- sp²-bonded a-BN, one Kr atom: transition-state theory on r2SCAN on r2SCAN+rVV10 geometries (remark: not checked against measurements; the glass is a bond-switching model; uncertain by an order of magnitude or more; a real film may be far more permeable) log10 permeability in mol/(m s Pa) at 25 °C (dilute-gas limit, median of 5 cells) -100.7, log10 permeability in mol/(m s Pa) at 200 °C (dilute-gas limit, median of 5 cells) -68.9, log10 permeability in mol/(m s Pa) at 400 °C (dilute-gas limit, median of 5 cells) -52.7
- amorphous SiN:H network in which H makes up 20% of the atoms (Si<sub>44</sub>N<sub>62</sub>H<sub>26</sub> cell), one He atom, bottleneck site of one supercell, within a ring formed by 6 Si and 6 N atoms, centred 1.65 Å from the closest atom of the undistorted network, shortest contact He···H = 1.76 Å: transition-state theory on r2SCAN+rVV10 (remark: not checked against measurements; the glass is a bond-switching model; uncertain by an order of magnitude or more; a real film may be far more permeable) base-10 logarithm of the gas permeability of that cell in mol/(m·s·Pa) at 25 °C in the dilute limit -31.3, base-10 logarithm of the gas permeability of that cell in mol/(m·s·Pa) at 200 °C in the dilute limit -24.6, base-10 logarithm of the gas permeability of that cell in mol/(m·s·Pa) at 400 °C in the dilute limit -21.2
- hydrogenated amorphous silicon carbonitride (SiCN:H) with 21% H (modelled as Si46N32C26H28), one Ar atom: transition-state theory on PBE0-D3(BJ) on r2SCAN+rVV10 geometries (remark: not checked against measurements; the glass is a bond-switching model; uncertain by an order of magnitude or more; a real film may be far more permeable) log10 permeability in mol/(m s Pa) at 25 °C (dilute-gas limit, median of 5 cells) -57.2, log10 permeability in mol/(m s Pa) at 200 °C (dilute-gas limit, median of 5 cells) -41.4, log10 permeability in mol/(m s Pa) at 400 °C (dilute-gas limit, median of 5 cells) -33.3
- fluorinated silicate glass (SiOF) containing 7 at.% F (Si<sub>36</sub>F<sub>8</sub>O<sub>68</sub> cell), one Ar atom, at the migration bottleneck of one glass model, inside a ring with 11 Si and 11 O members, centred 2.1 Å from the nearest atom before gas insertion, tightest contact 2.78 Å from guest Ar to host O: transition-state theory on r2SCAN+rVV10 (remark: not checked against measurements; the glass is a bond-switching model; may hold only below about 10^5 Pa; uncertain by an order of magnitude or more; a real film may be far more permeable) base-10 logarithm of the gas permeability of that cell in mol/(m·s·Pa) at 25 °C in the dilute limit -25.2